Computed values

- KScTeSe (P1): PBEsol ε(0) 16.3